Simulation summary

At the LDA level, Al2SbAs (Cmmm) (1 + 1 superlattice) shows a hole conductivity effective mass (directional harmonic mean) of 0.338 m₀ and a median photon energy hν for optical transitions of 3.729 eV.
At the PBEsol level, CsRbCu2SSe (Cm, #8) (superlattice with 2/2 periodicity) (remark: doubtful) shows a hole conductivity effective mass (directional harmonic mean) of 0.510 m₀.
At the PBEsol level, AgCuAl2Se2Te2 (C2, #5) shows a hole conductivity effective mass (directional harmonic mean) of 0.289 m₀.
At the r²SCAN level, Hg2ZnCdS4 (Cm) (1 + 1 superlattice) shows a hole conductivity effective mass (directional harmonic mean) of 0.240 m₀.
According to r²SCAN, ordered PbSe0.5S0.5 (P-3m1, #164) (superlattice with 3/3 periodicity) (remark: doubtful) has a hole conductivity effective mass (directional harmonic mean) of 0.149 m₀.
According to r²SCAN, Ga2AlInPAs3 (Pm, #6) (superlattice with 1/1 periodicity) (remark: doubtful) has a hole conductivity effective mass (directional harmonic mean) of 0.184 m₀.
At the mTASK level, Cs2Au2TeSe (Amm2) (1 + 1 superlattice) shows a hole conductivity effective mass (directional harmonic mean) of 0.984 m₀.
According to PBEsol, MgPbP2 (I-42d, #122) has a hole conductivity effective mass (directional harmonic mean) of 0.157 m₀.
At the HSE06 level, aluminum telluride (I41md, #109) shows a hole conductivity effective mass (directional harmonic mean) of 0.435 m₀.
At the HLE16 level, Mg2Zn2SSe3 (Cm, #8) shows a hole conductivity effective mass (directional harmonic mean) of 0.622 m₀.
At the MS1 level, PNBrCl (Cm, #8) (superlattice with 2/2 periodicity) shows a hole conductivity effective mass (directional harmonic mean) of 4.820 m₀.
At the PBEsol level, CsAg2IBrCl (Pmmn) (2 + 2 superlattice) shows a hole conductivity effective mass (directional harmonic mean) of 0.892 m₀.
According to LDA, ZrTiSe2H2Br2 (R3m, #160) (superlattice with 1/1 periodicity) has a hole conductivity effective mass (directional harmonic mean) of 0.949 m₀.
At the LDA level, In2BrCl (P4/mmm) (1 + 1 superlattice) shows a hole conductivity effective mass (directional harmonic mean) of 0.163 m₀.
At the r²SCAN level, YBiIn2O6 (P-3m1, #164) (superlattice with 1/1 periodicity) shows a hole conductivity effective mass (directional harmonic mean) of 1.742 m₀.
At the r²SCAN level, ordered Hf0.5Zr0.5O2 (P21, #4) (superlattice with 4/4 periodicity) (remark: doubtful) shows a hole conductivity effective mass (directional harmonic mean) of 2.973 m₀.
At the HSE06 level, BaSr2TeSeS (P1, #1) (superlattice with 2/2 periodicity) shows a hole conductivity effective mass (directional harmonic mean) of 0.501 m₀.
According to r2SCAN+D3(BJ), Na2SrCaSb2 (P-4m2, #115) (superlattice with 1/1 periodicity) (remark: doubtful) has a hole conductivity effective mass (directional harmonic mean) of 3.492 m₀.
At the AM05 level, NaLiSc2S4 (P3m1, #156) (superlattice with 1/1 periodicity) shows a hole conductivity effective mass (directional harmonic mean) of 0.493 m₀.
According to HSE06, CaSn2S3 (P-3m1) has a hole conductivity effective mass (directional harmonic mean) of 0.215 m₀.
According to HSE06, KNaCu2TeSe (P-3m1) (2 + 2 superlattice) has a hole conductivity effective mass (directional harmonic mean) of 0.255 m₀.
According to r²SCAN, MgP2 (I4122, #98) has a hole conductivity effective mass (directional harmonic mean) of 0.359 m₀, a GH of 25.13 GPa, an isotropic Young's modulus in the Voigt–Reuss–Hill (VRH) scheme of 64.64 GPa, a C11 of 62.16 GPa, a C12 of 45.47 GPa and a C13 of 34.14 GPa.
According to LAK, lead zirconate (Amm2, #38) has a hole conductivity effective mass (directional harmonic mean) of 0.629 m₀.
According to PBEsol, KRbGd2Se2S2 (Pm, #6) (superlattice with 2/2 periodicity) has a hole conductivity effective mass (directional harmonic mean) of 0.421 m₀, a GH of 25.06 GPa, an isotropic Young's modulus in the Voigt–Reuss–Hill (VRH) scheme of 62.35 GPa, a maximum site-projected spin moment of 6.929 Bohr magnetons, a polycrystalline Poisson's ratio ν (Hill average) of 0.244 and a polycrystalline longitudinal elastic wave velocity vl of 3.885 km/s.
At the r²SCAN level, Ga2In2PAs3 (Pmm2) shows a hole conductivity effective mass (directional harmonic mean) of 0.091 m₀.
According to HSE06, CaSn2Se3 (P-3m1) has a hole conductivity effective mass (directional harmonic mean) of 0.181 m₀.
At the AK13 level, RbAgC2 (P42/mmc, #131) (remark: doubtful) shows a hole conductivity effective mass (directional harmonic mean) of 1.423 m₀.
At the r²SCAN level, Ba2SrMgSe2S2 (Pm, #6) (superlattice with 1/1 periodicity) shows a hole conductivity effective mass (directional harmonic mean) of 0.548 m₀.
At the LDA level, CsKCAs2 (C2/m, #12) (superlattice with 4/4 periodicity) (remark: doubtful) shows a hole conductivity effective mass (directional harmonic mean) of 1.108 m₀.
At the r2SCAN+D4 level, Cs2AuCuTe2 (C2/m, #12) (remark: doubtful) shows a hole conductivity effective mass (directional harmonic mean) of 0.436 m₀.
According to r²SCAN, CuInBr4 (I-4, #82) (remark: doubtful) has a hole conductivity effective mass (directional harmonic mean) of 2.389 m₀.
According to LDA, CdSiN2 (I-42d) has a hole conductivity effective mass (directional harmonic mean) of 0.996 m₀.